DFT results

- Ir3Ge (I4/mcm): DFT-r2SCAN B_0 303 GPa
- Bi2InLa (P21/m): DFT-r2SCAN B_0 50 GPa